DFT results

crystal; symmetry; theory; remark; incompressibility [GPa]
As5GaIn5Sb; #156; PET-MAD-S 1.6 (machine-learned potential); -; 54
ordered Hg0.5Zn0.5S0.75Se0.25; #6; Stillinger-Weber (force field); -; 72
ScBi2FeO6; R3; PET-OMat-S (machine-learned potential); -; 103
Ba2HfMnO6; P4/mmm; SevenNet-l3i5 (machine-learned potential); not the ground state; 150